TaNbN2 in No. 187, (11-20) surface, slab thickness = 5.9 Å; PBEsol; density of states within about 0.2 eV of the Fermi level: 0.536 states/eV per atom
RuO2 in P42/mnm; AM05; density of states within about 0.2 eV of the Fermi level: 0.584 states/eV per atom
bcc Fe in No. 229, (0 0 1) surface, slab thickness = 8.5 Å; PBE (remark: doubtful); density of states within about 0.2 eV of the Fermi level: 1.101 states/eV per atom
Lu2Pd2Pb in No. 127, (1 0 0) surface, slab thickness = 3.8 Å; r2SCAN; density of states within about 0.2 eV of the Fermi level: 0.601 states/eV per atom